{"compound": "amorphous In-Ga-Zn oxide (In:Ga:Zn = 1:2:1)", "system": "Zn atom (neighbours O at 1.87, 1.87 and 2.04 Å; nearest metal Ga at 3.18 Å; 2.24 Å from the defect) at an O vacancy (charge +2; the missing O was bonded to 1 Ga and 3 Zn; nearest metals Zn at 2.2 Å, Zn at 2.4 Å, Ga at 2.7 Å, Zn at 2.9 Å and In at 3.5 Å)", "method": "LAK ΔSCF on r²SCAN geometries", "remark": "not checked against measurements; a learned potential made the glass; without the cell's charged background, about 0.2 eV higher per unit of positive charge", "Zn 2p core-level shift (CLS) from the mean Zn binding energy in the pristine film [eV]": 0.95}